crystal; space group; lab value; method; result
AlAgGe; Ama2, orthorhombic; -; r2SCAN; "density 6.51 g/cm³; energy above competing phases 298 meV/atom; cohesive energy 3.18 eV/atom; states at Fermi level 0.37 per eV per atom"
Rh3ScSi7; R-3c, rhombohedral; density 5.706 g/cm³ (from lattice constants, X-ray diffraction); r2SCAN; "density 5.69 g/cm³; energy above competing phases 2 meV/atom; cohesive energy 5.48 eV/atom; states at Fermi level 0.13 per eV per atom"
K4OBr2; I4/mmm, tetragonal; -; optB86b-vdW; "density 2.58 g/cm³; energy above competing phases 1 meV/atom"
CrNa3O3F3; R3, rhombohedral; -; r²SCAN+rVV10; "density 3.11 g/cm³; energy above competing phases 56 meV/atom; cohesive energy 4.27 eV/atom"
SnNbS2; R-3m; SnNbS2 (P63/mmc): density 5.51 g/cm³ (X-ray density, X-ray powder diffraction); PBE; "density 5.31 g/cm³; energy above competing phases 111 meV/atom; cohesive energy 4.86 eV/atom; states at Fermi level 0.46 per eV per atom"
sinoite (Si2ON2); -; density 2.84 g/cm³ (sinoite, calculated from X-ray cell); r2SCAN; "density 2.80 g/cm³; energy above competing phases -26 meV/atom; cohesive energy 6.18 eV/atom"
ZnBa2GeSi2; Imm2, orthorhombic; -; r²SCAN+rVV10; "density 5.00 g/cm³; energy above competing phases 13 meV/atom; cohesive energy 3.85 eV/atom; states at Fermi level 0.30 per eV per atom"
HfSrP2; R-3m, rhombohedral; -; HSE06+D3; "density 6.30 g/cm³; energy above competing phases -28 meV/atom"